Computed values

Calculations on the etch step (*Ge)SiH2(OH) + H2O(g) → *GeH + SiH2(OH)2(g) (H2O breaking the last Si-Ge back bond) on (111)-oriented germanium in which every top surface atom carries one H atom (1.25 nm² cell) with r2SCAN+rVV10 (remark: this method missed its lab check on barriers) yield a barrier height ΔE‡ above the adsorbed pre-reaction complex of 1.16 eV, an E(TS) − E(separated reactants) of 0.76 eV and an Ea,rev (from adsorbed products) of 1.67 eV.

Calculations on the reaction O-Mn(EtCp)* + HCOOH → O-Mn(O2CH)* + EtCpH (co-reactant's ligand exchange; following O-H* + Mn(EtCp)2 → O-Mn(EtCp)* + EtCpH; the grafted Mn is bonded to one O and one OH of the surface) on SiO2(101) surface (α-cristobalite) bearing 4.9 OH/nm² as single silanols (1.63 nm² cell) with ωB97M-V//r2SCAN+rVV10 (remark: r2SCAN+rVV10 missed its lab check on barriers) yield a ΔE‡ (from the adsorbed state) of 0.65 eV, an apparent activation energy (TS relative to the separated reactants) of -0.34 eV, an Ea,rev (from adsorbed products) of 0.91 eV and an overall reaction barrier, maximum energy rise from any state to a subsequent state, including product desorption of 0.89 eV.

With r2SCAN+rVV10, we obtain for the reaction O-H* + O-Ti(OEt)3* → (O)2Ti(OEt)2* + EtOH (later ligand exchange; following O-H* + Ti(OEt)4 → O-Ti(OEt)3* + EtOH; the grafted Ti is bonded to one O and one OH of the surface) on anatase TiO2(001) with a terminal hydroxyl coverage of 4.7 OH/nm² (1.28 nm² cell) (remark: this method missed its lab check on barriers; a higher saddle may lie on the way; a lower path may exist) an activation energy Ea of 0.86 eV, an Ea,rev (from adsorbed products) of 0.44 eV and an overall reaction barrier, maximum energy rise from any state to a subsequent state, including product desorption of 1.09 eV.

Calculations on the reaction O-H* + GeF4 → O-GeF3* + HF (first ligand exchange) on hydroxylated m-HfO2(-111) (2.3 terminal OH nm⁻², 2.3 bridging OH nm⁻²) (1.31 nm² cell) with r2SCAN+rVV10 (remark: this method missed its lab check on barriers; other bonds change too) yield an intrinsic activation energy (adsorbed state to transition state) of 1.23 eV and an effective barrier with desorption included (largest climb from any state to a later one along the reaction path) of 1.36 eV.